DFT results

According to GW (G0W0@r2SCAN), Cd2BiSbO6 in R-3 has a calculated bandgap of 2.88 eV.
According to LMBJ, Ba2GaAgO4 in P4/mmm has a calculated bandgap of 2.66 eV.
At the r2SCAN+SOC level, 2H-niobium diselenide (under uniaxial strain of +3% in the [1-100] direction) shows a calculated bandgap of 0.00 eV. Experiment gives unstrained NbSe2 (2H, P63/mmc) a band gap of 0 eV (a metal, no gap).
At the HSE06 level, SnPtS4 in I41md shows a calculated bandgap of 0.00 eV.